Relaxed structures from a DFT study of interstitial H near the interface of Al2SiO5 on GaN(0001)

They can include metastable forms and reference structures, such as a clean host or a free molecule. Learned potentials proposed many of the starting structures, and made any amorphous part.

A periodic cell (Al30Ga75H5N75O76Si15, charge -1), relaxed in r2SCAN:
276
Lattice="11.4785 0 0 -0.4415 11.47 0 0.5053 -0.5656 23.5528" pbc="T T T"
N 0.469 1.672 0.032
N 0.993 10.154 0.042
N 2.691 3.97 0.058
N 8.081 5.555 0.087
N 10.284 7.844 0.067
N 7.242 8.608 0.054
N 9.391 10.876 0.089
Ga 8.462 0.724 0.503
Ga 5.386 1.495 0.495
Ga 3.638 7.536 0.55
Ga 2.261 2.183 0.647
Ga 10.671 3.006 0.621
Ga 7.563 3.737 0.555
Ga 4.487 4.515 0.603
Ga 1.417 5.313 0.604
Ga 9.888 5.997 0.644
Ga 6.697 6.823 0.639
Ga 5.851 9.833 0.574
Ga 2.82 10.559 0.595
Ga 0.585 8.345 0.66
Ga 8.945 9.084 0.737
Ga -0.324 11.41 0.746
N 8.466 0.674 2.481
N 5.417 1.44 2.474
N 2.361 2.132 2.536
N 10.599 2.966 2.523
N 7.567 3.747 2.519
N 1.443 5.385 2.512
N 3.634 7.571 2.538
N 5.854 9.877 2.536
N 4.464 4.491 2.569
N 9.854 6.018 2.595
N 6.725 6.805 2.592
N 0.56 8.367 2.592
N 2.77 10.602 2.555
N 0.11 -0.036 2.658
N 8.959 9.103 2.651
Ga 6.723 0.184 3.172
Ga 3.665 0.911 3.178
Ga 8.882 2.466 3.158
Ga 5.803 3.238 3.164
Ga 2.635 3.968 3.224
Ga 11.225 4.689 3.247
Ga 8.066 5.522 3.186
Ga 4.937 6.27 3.176
Ga 1.888 7.093 3.22
Ga 10.285 7.802 3.236
Ga 7.166 8.591 3.209
Ga 4.089 9.338 3.183
Ga 0.998 10.151 3.239
Ga 9.376 10.914 3.228
Ga 0.563 1.836 3.278
H 0.982 3.496 3.86
N 6.724 0.187 5.139
N 8.931 2.468 5.129
N 5.845 3.233 5.13
N 4.953 6.3 5.14
N 3.635 0.935 5.152
N 2.793 4.004 5.212
N 11.111 4.798 5.221
N 8.042 5.534 5.151
N 1.871 7.062 5.177
N 10.268 7.842 5.19
N 7.159 8.6 5.165
N 4.075 9.354 5.151
N 0.993 10.117 5.194
N 9.364 10.892 5.18
N 0.534 1.659 5.254
Ga 11.573 -0.103 5.846
Ga 8.49 0.699 5.792
Ga 5.392 1.462 5.775
Ga 2.31 2.219 5.812
Ga 10.702 2.986 5.788
Ga 7.608 3.74 5.763
Ga 4.535 4.519 5.788
Ga 1.432 5.263 5.796
Ga 9.804 6.058 5.796
Ga 6.708 6.807 5.768
Ga 3.642 7.568 5.794
Ga 0.561 8.339 5.826
Ga 8.926 9.108 5.796
Ga 5.832 9.872 5.79
Ga 2.757 10.626 5.817
N 5.383 1.467 7.731
N 7.605 3.739 7.727
N 4.518 4.521 7.749
N 9.823 6.054 7.748
N 6.704 6.805 7.727
N 3.646 7.568 7.748
N 5.827 9.874 7.75
N 11.565 -0.104 7.822
N 8.499 0.693 7.75
N 2.31 2.205 7.797
N 10.697 2.982 7.753
N 1.439 5.281 7.757
N 0.57 8.359 7.79
N 8.93 9.1 7.759
N 2.749 10.619 7.791
Ga 6.718 0.202 8.342
Ga 8.048 5.541 8.316
Ga 3.643 0.926 8.412
Ga 0.524 1.698 8.391
Ga 8.939 2.479 8.375
Ga 5.828 3.251 8.366
Ga 2.759 4.01 8.388
Ga 11.151 4.768 8.355
Ga 4.947 6.29 8.407
Ga 1.892 7.06 8.394
Ga 10.274 7.835 8.374
Ga 7.156 8.585 8.363
Ga 4.07 9.332 8.426
Ga 9.347 10.87 8.434
Ga 0.993 10.138 8.479
N 8.07 5.554 10.247
N 6.712 0.232 10.271
N 8.947 2.495 10.343
N 5.816 3.267 10.318
N 11.167 4.761 10.317
N 1.9 7.06 10.334
N 10.309 7.822 10.318
N 7.143 8.573 10.308
N 3.639 0.917 10.39
N 0.502 1.695 10.367
N 2.743 4.009 10.368
N 4.938 6.267 10.371
N 4.071 9.303 10.384
N 9.306 10.858 10.422
N 0.982 10.173 10.504
Ga 5.403 1.47 10.938
Ga 2.288 2.209 10.884
Ga 7.598 3.799 10.855
Ga 9.831 6.045 10.855
Ga 6.716 6.785 10.896
Ga 5.844 9.889 10.895
Ga 8.438 0.719 10.966
Ga 10.7 3.011 10.975
Ga 4.501 4.512 11.044
Ga 1.435 5.303 10.958
Ga 0.586 8.325 10.954
Ga 8.906 9.02 11.018
Ga 11.486 -0.061 11.053
Ga 3.642 7.529 11.121
Ga 2.818 10.595 11.121
H 8.994 8.637 12.496
O 6.004 10.352 12.608
O 7.568 3.841 12.705
O 9.791 5.685 12.709
O 6.835 6.417 12.687
O 8.342 1.096 12.838
O 5.45 1.823 12.802
O 2.232 2.101 12.752
O 0.968 8.18 12.769
O 11.084 0.381 12.912
O 11.096 3.164 12.891
O 4.161 4.172 12.92
O 1.188 5.46 12.867
O 3.572 7.089 12.905
O 3.306 10.435 12.891
Al 7.105 2.272 13.409
Al 0.613 1.787 13.515
Al 11.141 4.841 13.486
Al 8.187 5.44 13.505
Al 3.862 2.25 13.604
Al 2.147 6.672 13.791
Al 9.502 0.198 13.889
O 8.134 10.109 14.011
Si 6.446 10.092 14.096
Si 0.551 8.831 14.191
Al 6.349 7.054 14.291
O 1.33 10.218 14.444
Si 2.872 10.803 14.382
Si 4.272 4.776 14.451
O 10.491 8.903 14.469
O 3.459 0.902 14.646
O 8.126 7.049 14.624
O 5.941 8.663 14.633
Al 8.832 8.648 14.844
O 8.737 4.492 14.885
O 5.553 5.612 14.856
O 7.101 2.414 15.079
O 4.08 3.262 15.138
O 2.943 5.525 15.103
O 1.15 7.551 15.093
O 6.466 -0.265 15.156
O 0.786 1.734 15.19
O 11.19 5.251 15.265
O 9.721 0.767 15.471
O 3.549 10.285 15.846
Si 9.757 4.763 16.029
Al 0.092 6.76 16.441
O 8.629 9.259 16.413
Al 1.056 0.831 16.574
Si 6.662 2.451 16.573
Al 5.611 -0.359 16.651
O 5.293 1.534 16.835
Al 3.617 2.416 16.752
O 10.101 3.37 16.844
O 0.755 10.586 16.875
Al 9.481 1.386 17.017
O 1.769 3.525 16.964
Al 2.778 5.061 16.969
O 9.698 6.12 16.958
O 6.599 3.907 17.211
O 2.682 0.99 17.303
O 1.459 6.193 17.425
O 11.151 8.16 17.401
Al 2.654 10.65 17.396
O 7.757 1.608 17.517
Al 11.71 3.25 17.696
O 4.002 3.9 17.75
O 3.888 6.621 17.684
O 6.71 6.796 17.711
O 6.528 10.147 17.749
Si 8.142 9.717 17.826
O 11.308 1.4 17.88
Si 0.384 9.433 17.973
O 9.359 -0.264 18.231
Al 8.426 6.745 18.226
O 2.02 9.068 18.193
O 4.209 10.822 18.216
Si 5.323 6.91 18.511
Al 2.414 7.339 18.451
Al 5.56 4.094 18.593
O 8.439 8.457 18.811
O 11.301 4.12 19.14
Al 5.443 10.074 19.217
O 11.228 10.201 19.206
Al 10.741 0.161 19.253
O 8.81 5.313 19.262
O 4.971 8.318 19.252
Al 7.529 1.731 19.383
O 9.157 2.544 19.407
O 5.389 5.6 19.538
O 6.191 2.821 19.62
Si 9.746 4.089 19.648
O 7.089 0.077 19.96
O 2.063 6.978 20.052
O 10.675 0.909 20.895
O 5.348 10.024 21.079
O 1.737 -0.373 21.276
O 7.657 1.983 21.322
O 1.413 2.574 21.274
O 10.107 3.806 21.271
O 2.324 4.739 21.289
O 9.384 7.311 21.297
O 6.357 7.503 21.346
O 8.04 9.854 21.335
O 4.604 2.617 21.392
O 0.255 6.022 21.445
O 2.928 9.052 21.365
Al 9.425 2.139 21.543
Si 6.231 2.939 21.518
O 6.695 4.48 21.487
Al 5.674 5.881 21.518
Si 2.431 6.367 21.492
O 4.062 6.686 21.484
Al 4.607 8.444 21.549
O 0.232 8.648 21.457
Si 6.755 10.8 21.48
Al 0.451 4.241 21.564
Al 0.834 0.996 21.742
Al 7.931 8.142 21.712
Al 3.045 3.215 21.773
Si 1.516 9.599 21.821
Si 10.868 7.314 21.863
H 4.087 0.32 22.518
H 8.562 5.008 22.62
H 9.916 10.232 22.623
N 7.182 -0.343 23.249
N 2.313 6.547 23.343
N 9.446 1.929 23.415
N 6.305 2.697 23.411
N 4.111 0.345 23.539
N 11.689 4.173 23.488
N 5.474 5.716 23.532
N 4.634 8.738 23.498

A periodic cell (Al30Ga75H5N75O76Si15, charge -1), relaxed in r2SCAN:
276
Lattice="11.4785 0 0 -0.4415 11.47 0 0.5053 -0.5656 23.5528" pbc="T T T"
N 10.259 7.835 0.028
N 7.231 8.605 0.046
N 0.998 10.13 0.009
N 0.478 1.649 0.071
N 2.699 3.974 0.093
N 8.081 5.543 0.075
N 9.395 10.865 0.091
Ga 8.466 0.709 0.519
Ga 5.392 1.496 0.497
Ga 3.653 7.524 0.52
Ga 7.581 3.729 0.563
Ga 4.516 4.516 0.582
Ga 9.88 6.001 0.612
Ga 6.702 6.819 0.628
Ga 0.566 8.324 0.618
Ga 5.831 9.82 0.591
Ga 2.825 10.575 0.55
Ga 2.252 2.197 0.697
Ga 10.703 2.995 0.669
Ga 1.423 5.31 0.657
Ga 8.935 9.074 0.728
Ga -0.308 11.359 0.75
N 8.48 0.674 2.495
N 5.419 1.453 2.475
N 7.609 3.732 2.525
N 3.67 7.505 2.466
N 0.478 8.304 2.513
N 5.809 9.866 2.548
N 2.782 10.703 2.471
N 2.296 2.217 2.619
N 10.706 2.973 2.61
N 4.524 4.483 2.551
N 1.441 5.336 2.602
N 9.823 6.019 2.57
N 6.74 6.8 2.583
N 8.925 9.096 2.643
N -0.308 11.345 2.663
Ga 6.711 0.165 3.172
Ga 3.655 0.946 3.179
Ga 8.923 2.457 3.18
Ga 5.844 3.223 3.168
Ga 2.748 4.024 3.198
Ga 11.167 4.774 3.22
Ga 8.055 5.517 3.187
Ga 4.961 6.276 3.161
Ga 10.255 7.805 3.217
Ga 7.133 8.597 3.21
Ga 3.963 9.314 3.211
Ga 9.379 10.883 3.232
Ga 0.545 1.674 3.258
Ga 1.908 7.179 3.262
Ga 1.103 10.021 3.27
H 2.319 8.853 3.884
N 6.731 0.187 5.14
N 8.929 2.463 5.141
N 5.839 3.228 5.131
N 4.951 6.291 5.131
N 3.638 0.923 5.152
N 0.541 1.7 5.21
N 2.751 3.978 5.164
N 11.145 4.754 5.171
N 8.054 5.523 5.15
N 1.865 7.016 5.236
N 10.28 7.827 5.177
N 7.173 8.59 5.169
N 4.128 9.364 5.204
N 0.96 10.153 5.249
N 9.364 10.891 5.184
Ga 8.487 0.69 5.796
Ga 5.394 1.448 5.777
Ga 2.32 2.198 5.809
Ga 10.691 2.978 5.79
Ga 7.603 3.736 5.769
Ga 4.514 4.512 5.77
Ga 1.434 5.249 5.814
Ga 9.828 6.039 5.778
Ga 6.711 6.801 5.768
Ga 3.642 7.575 5.798
Ga 0.575 8.343 5.831
Ga 8.941 9.095 5.795
Ga 5.86 9.871 5.81
Ga 2.759 10.604 5.823
Ga 11.564 -0.078 5.853
N 5.386 1.46 7.734
N 10.7 2.976 7.749
N 7.606 3.732 7.729
N 4.508 4.51 7.731
N 9.837 6.038 7.73
N 6.71 6.796 7.727
N 11.562 -0.09 7.828
N 8.502 0.687 7.754
N 2.311 2.198 7.79
N 1.439 5.26 7.77
N 3.653 7.56 7.757
N 0.574 8.354 7.8
N 8.94 9.091 7.76
N 5.846 9.871 7.772
N 2.755 10.613 7.803
Ga 8.057 5.534 8.31
Ga 6.723 0.199 8.354
Ga 3.645 0.917 8.415
Ga 0.527 1.699 8.405
Ga 8.941 2.472 8.378
Ga 5.826 3.246 8.361
Ga 2.76 3.997 8.398
Ga 11.154 4.756 8.368
Ga 4.95 6.28 8.403
Ga 1.896 7.052 8.392
Ga 10.283 7.823 8.371
Ga 7.166 8.577 8.371
Ga 4.08 9.326 8.427
Ga 9.349 10.865 8.438
Ga 0.994 10.137 8.474
N 8.078 5.548 10.243
N 6.716 0.229 10.28
N 8.952 2.488 10.345
N 5.818 3.264 10.314
N 11.17 4.753 10.325
N 1.904 7.051 10.334
N 10.312 7.812 10.316
N 7.151 8.565 10.316
N 3.642 0.913 10.393
N 0.507 1.692 10.376
N 2.749 4 10.373
N 4.944 6.256 10.369
N 4.077 9.296 10.389
N 9.309 10.852 10.426
N 0.983 10.168 10.505
Ga 5.406 1.466 10.941
Ga 2.293 2.202 10.895
Ga 7.602 3.793 10.852
Ga 9.835 6.04 10.861
Ga 6.721 6.776 10.896
Ga 5.85 9.882 10.899
Ga 8.442 0.713 10.973
Ga 10.701 3.004 10.987
Ga 4.506 4.506 11.049
Ga 1.44 5.297 10.962
Ga 0.59 8.319 10.951
Ga 8.914 9.012 11.023
Ga 11.49 -0.067 11.058
Ga 3.647 7.522 11.119
Ga 2.822 10.587 11.12
H 9.02 8.635 12.5
O 6.009 10.345 12.612
O 7.573 3.837 12.703
O 9.796 5.679 12.713
O 6.841 6.412 12.688
O 8.348 1.093 12.844
O 5.454 1.82 12.803
O 2.236 2.097 12.76
O 0.969 8.174 12.769
O 11.087 0.376 12.918
O 11.1 3.159 12.899
O 4.167 4.167 12.923
O 1.194 5.453 12.87
O 3.578 7.082 12.904
O 3.311 10.435 12.891
Al 7.109 2.269 13.41
Al 0.617 1.78 13.522
Al 11.146 4.837 13.491
Al 8.192 5.434 13.509
Al 3.868 2.245 13.611
Al 2.154 6.667 13.793
Al 9.505 0.194 13.898
O 8.139 10.103 14.013
Si 6.452 10.087 14.1
Si 0.556 8.825 14.192
Al 6.355 7.05 14.292
O 1.335 10.214 14.442
Si 2.876 10.799 14.383
Si 4.279 4.771 14.454
O 10.497 8.896 14.477
O 8.132 7.046 14.626
O 5.946 8.658 14.637
O 3.464 0.897 14.652
O 8.742 4.486 14.888
O 5.562 5.606 14.858
Al 8.838 8.645 14.851
O 7.095 2.414 15.079
O 4.086 3.258 15.143
O 2.952 5.522 15.107
O 1.157 7.546 15.095
O 6.471 -0.271 15.16
O 0.79 1.723 15.196
O 11.195 5.247 15.268
O 9.723 0.764 15.481
O 3.553 10.277 15.847
Si 9.763 4.757 16.032
Al 0.099 6.752 16.444
O 8.638 9.266 16.416
Al 1.057 0.811 16.576
Si 6.66 2.441 16.575
Al 5.614 -0.364 16.654
O 5.291 1.527 16.838
Al 3.611 2.409 16.755
O 10.113 3.362 16.839
O 0.762 10.567 16.874
Al 9.486 1.388 17.027
O 1.785 3.514 16.957
Al 2.79 5.055 16.974
O 9.702 6.111 16.962
O 6.603 3.895 17.221
O 2.682 0.976 17.306
O 1.466 6.183 17.427
O 11.155 8.146 17.411
Al 2.657 10.636 17.398
O 7.755 1.594 17.513
Al 0.245 3.237 17.688
O 3.892 6.61 17.694
O 6.72 6.784 17.726
O 4.008 3.888 17.76
Si 8.149 9.714 17.832
O 6.534 10.14 17.755
O 11.318 1.389 17.881
Si 0.387 9.422 17.979
O 9.361 -0.266 18.245
Al 8.438 6.732 18.241
O 2.023 9.056 18.204
O 4.212 10.812 18.218
Si 5.33 6.899 18.517
Al 2.415 7.325 18.462
Al 5.565 4.076 18.602
O 8.446 8.45 18.811
O 11.32 4.097 19.139
Al 5.447 10.069 19.219
O 11.232 10.2 19.206
Al 10.747 0.162 19.263
O 8.832 5.292 19.267
O 4.971 8.309 19.256
Al 7.552 1.72 19.382
O 9.178 2.525 19.375
O 5.395 5.585 19.542
O 6.207 2.804 19.632
Si 9.767 4.064 19.647
O 7.09 0.079 19.968
O 2.056 6.944 20.059
O 10.685 0.897 20.917
O 5.353 10.021 21.076
O 1.736 -0.384 21.276
O 7.693 1.982 21.327
O 1.424 2.556 21.317
O 10.124 3.771 21.273
O 2.322 4.721 21.3
O 9.367 7.314 21.262
O 6.361 7.498 21.326
O 2.929 9.037 21.331
O 8.045 9.858 21.339
O 4.622 2.653 21.41
O 0.213 5.986 21.433
O 0.234 8.622 21.426
Si 6.261 2.942 21.514
O 6.738 4.479 21.472
Al 5.696 5.869 21.503
Si 2.453 6.344 21.495
O 4.074 6.671 21.476
Al 4.612 8.435 21.527
Si 6.756 10.799 21.486
Al 9.45 2.119 21.582
Al 0.459 4.224 21.585
Al 7.926 8.144 21.705
Al 0.842 0.978 21.772
Al 3.052 3.211 21.804
Si 10.851 7.297 21.829
Si 1.516 9.578 21.795
H 4.062 0.423 22.522
H 8.54 4.986 22.608
H 9.914 10.225 22.625
N 7.183 -0.344 23.256
N 2.315 6.52 23.338
N 6.33 2.692 23.407
N 4.102 0.385 23.541
N 9.477 1.921 23.458
N 11.701 4.162 23.521
N 5.492 5.704 23.496
N 4.631 8.734 23.468

A periodic cell (Al30Ga75H5N75O76Si15, charge +1), relaxed in r2SCAN:
276
Lattice="11.4785 0 0 -0.4415 11.47 0 0.5053 -0.5656 23.5528" pbc="T T T"
N 3.588 0.917 0.023
N 7.238 8.591 0.018
N 0.993 10.128 0.028
N 0.465 1.656 0.057
N 2.689 3.953 0.074
N 8.073 5.541 0.073
N 10.28 7.835 0.052
N 9.382 10.862 0.07
Ga 3.621 7.507 0.163
Ga 8.463 0.719 0.495
Ga 5.387 1.48 0.495
Ga 7.569 3.721 0.549
Ga 5.855 9.821 0.539
Ga 10.68 2.996 0.639
Ga 4.499 4.482 0.579
Ga 1.402 5.266 0.624
Ga 9.875 5.991 0.605
Ga 6.709 6.821 0.614
Ga 2.812 10.551 0.575
Ga 2.239 2.18 0.685
Ga 0.571 8.336 0.655
Ga 8.931 9.074 0.712
Ga -0.333 11.373 0.715
N 8.482 0.682 2.476
N 5.4 1.428 2.476
N 7.601 3.73 2.515
N 4.513 4.462 2.546
N 5.87 9.884 2.508
N 2.749 10.63 2.539
N 2.29 2.191 2.609
N 10.69 2.968 2.586
N 1.419 5.269 2.572
N 9.838 6.03 2.562
N 6.754 6.799 2.569
N 0.545 8.337 2.583
N 8.942 9.094 2.628
N -0.341 11.369 2.631
N 3.637 7.56 2.773
Ga 6.735 0.189 3.171
Ga 3.642 0.936 3.199
Ga 8.916 2.458 3.178
Ga 5.845 3.199 3.17
Ga 2.751 3.985 3.208
Ga 11.133 4.744 3.222
Ga 8.069 5.508 3.186
Ga 5.041 6.193 3.164
Ga 1.772 7.023 3.236
Ga 10.255 7.811 3.236
Ga 7.16 8.587 3.212
Ga 4.117 9.453 3.173
Ga 1.005 10.114 3.247
Ga 9.355 10.889 3.227
Ga 0.528 1.692 3.252
H 3.66 7.556 3.796
N 6.725 0.174 5.13
N 8.928 2.456 5.131
N 5.837 3.221 5.124
N 8.053 5.516 5.14
N 4.955 6.278 5.135
N 4.077 9.351 5.148
N 3.633 0.925 5.155
N 0.541 1.687 5.196
N 2.746 3.983 5.159
N 11.147 4.751 5.162
N 1.867 7.054 5.186
N 10.27 7.822 5.178
N 7.158 8.586 5.159
N 0.993 10.113 5.188
N 9.368 10.881 5.17
Ga 11.575 -0.097 5.839
Ga 8.488 0.682 5.8
Ga 5.396 1.445 5.785
Ga 2.312 2.201 5.821
Ga 10.69 2.968 5.797
Ga 7.602 3.728 5.774
Ga 4.515 4.497 5.786
Ga 1.432 5.26 5.813
Ga 9.822 6.029 5.787
Ga 6.717 6.791 5.781
Ga 0.554 8.337 5.843
Ga 8.927 9.093 5.805
Ga 5.837 9.862 5.804
Ga 2.757 10.616 5.835
Ga 3.648 7.561 5.863
N 8.499 0.68 7.747
N 5.383 1.454 7.729
N 10.698 2.97 7.743
N 7.603 3.726 7.724
N 4.504 4.504 7.734
N 9.834 6.032 7.726
N 6.707 6.79 7.727
N 11.569 -0.104 7.8
N 2.307 2.197 7.786
N 1.438 5.268 7.754
N 3.647 7.556 7.774
N 0.569 8.351 7.791
N 8.932 9.086 7.754
N 5.829 9.861 7.752
N 2.749 10.608 7.794
Ga 8.055 5.526 8.319
Ga 6.719 0.191 8.354
Ga 3.643 0.917 8.421
Ga 0.524 1.689 8.404
Ga 8.937 2.467 8.383
Ga 5.825 3.239 8.372
Ga 2.754 3.996 8.406
Ga 11.152 4.751 8.371
Ga 4.953 6.267 8.421
Ga 1.883 7.048 8.413
Ga 10.274 7.817 8.378
Ga 7.158 8.573 8.374
Ga 4.074 9.329 8.448
Ga 9.35 10.86 8.435
Ga 0.991 10.132 8.487
N 8.074 5.542 10.243
N 6.711 0.22 10.275
N 8.948 2.484 10.342
N 5.815 3.258 10.316
N 11.167 4.749 10.319
N 1.897 7.047 10.34
N 10.307 7.806 10.314
N 7.145 8.562 10.311
N 3.639 0.908 10.387
N 0.503 1.686 10.366
N 2.742 3.998 10.372
N 4.94 6.252 10.372
N 4.071 9.294 10.395
N 9.309 10.85 10.413
N 0.98 10.164 10.499
Ga 5.404 1.459 10.947
Ga 2.288 2.197 10.895
Ga 7.598 3.788 10.862
Ga 9.83 6.033 10.868
Ga 6.719 6.772 10.901
Ga 5.847 9.877 10.908
Ga 8.439 0.707 10.971
Ga 10.698 2.999 10.988
Ga 1.433 5.292 10.975
Ga 0.582 8.316 10.961
Ga 8.91 9.012 11.02
Ga 11.486 -0.07 11.059
Ga 4.502 4.5 11.056
Ga 3.642 7.517 11.128
Ga 2.816 10.588 11.129
H 9.021 8.652 12.5
O 6.018 10.342 12.615
O 7.57 3.827 12.709
O 9.788 5.67 12.713
O 6.834 6.402 12.687
O 8.347 1.08 12.839
O 5.453 1.811 12.806
O 2.236 2.082 12.756
O 0.968 8.181 12.771
O 11.088 0.367 12.911
O 11.101 3.154 12.892
O 4.16 4.159 12.923
O 1.183 5.454 12.874
O 3.574 7.073 12.907
O 3.309 10.45 12.895
Al 7.11 2.256 13.416
Al 0.615 1.775 13.521
Al 11.137 4.829 13.499
Al 8.185 5.425 13.517
Al 3.866 2.24 13.61
Al 2.149 6.663 13.797
Al 9.506 0.18 13.89
O 8.141 10.091 14.031
Si 6.454 10.079 14.105
Si 0.554 8.828 14.197
Al 6.346 7.046 14.288
Si 2.87 10.805 14.389
Si 4.277 4.768 14.454
O 10.495 8.88 14.492
O 1.331 10.216 14.451
O 8.122 7.032 14.626
O 5.94 8.654 14.641
O 3.462 0.903 14.669
O 8.747 4.475 14.894
O 5.557 5.603 14.86
Al 8.834 8.627 14.857
O 7.111 2.407 15.087
O 4.09 3.254 15.143
O 2.942 5.509 15.105
O 1.162 7.55 15.096
O 6.476 -0.271 15.16
O 0.785 1.735 15.195
O 11.185 5.253 15.275
O 9.729 0.758 15.468
O 3.551 10.282 15.851
Si 9.756 4.764 16.043
Al 0.09 6.765 16.43
O 8.628 9.203 16.441
Al 5.605 -0.372 16.641
Al 1.062 0.847 16.585
Si 6.676 2.45 16.579
Al 3.642 2.392 16.742
O 5.313 1.526 16.849
O 10.096 3.387 16.892
O 0.749 10.597 16.885
Al 9.492 1.373 17.009
O 1.743 3.516 16.983
Al 2.755 5.032 16.951
O 9.688 6.125 16.966
O 6.601 3.902 17.229
O 2.689 0.99 17.316
O 1.457 6.183 17.413
O 11.161 8.153 17.417
Al 2.651 10.652 17.397
O 7.78 1.621 17.531
Al 11.701 3.256 17.738
O 3.993 3.893 17.743
O 3.898 6.651 17.677
O 6.698 6.802 17.767
Si 8.145 9.701 17.841
O 6.528 10.121 17.756
O 11.298 1.403 17.898
Si 0.384 9.438 17.976
O 9.362 -0.278 18.231
Al 8.43 6.753 18.229
O 2.021 9.074 18.194
O 4.211 10.815 18.217
Al 2.404 7.342 18.406
Si 5.301 6.916 18.533
Al 5.542 4.082 18.592
O 8.435 8.454 18.854
O 11.315 4.109 19.215
Al 5.453 10.099 19.214
O 11.236 10.197 19.222
Al 10.742 0.152 19.253
O 8.81 5.322 19.277
O 4.947 8.313 19.339
Al 7.533 1.729 19.378
O 9.151 2.553 19.471
O 6.188 2.815 19.638
O 5.338 5.589 19.561
Si 9.737 4.101 19.676
O 7.107 0.072 19.95
O 2.119 6.962 20.016
O 10.669 0.9 20.907
O 5.352 10.047 21.08
O 1.743 -0.371 21.296
O 7.65 1.95 21.346
O 1.406 2.55 21.295
O 10.094 3.834 21.309
O 2.331 4.701 21.277
O 9.403 7.269 21.287
O 6.351 7.472 21.329
O 2.927 9.049 21.342
O 8.041 9.842 21.339
O 4.604 2.583 21.417
Al 4.609 8.444 21.397
O 0.239 8.641 21.438
Al 9.422 2.143 21.532
Si 6.232 2.912 21.511
Al 0.452 4.205 21.528
O 6.694 4.457 21.496
Al 5.672 5.847 21.453
O 0.358 6.043 21.465
Si 2.332 6.326 21.464
Si 6.768 10.806 21.474
O 4.022 6.673 21.578
Al 7.938 8.119 21.663
Al 0.816 0.979 21.755
Al 3.042 3.18 21.779
Si 1.521 9.594 21.802
Si 10.884 7.315 21.853
H 4.048 0.361 22.555
H 8.549 4.983 22.605
H 9.89 10.223 22.603
N 7.183 -0.353 23.251
N 9.462 1.926 23.427
N 6.312 2.677 23.417
N 2.269 6.499 23.366
N 11.686 4.159 23.488
N 5.489 5.68 23.543
N 4.628 8.741 23.473
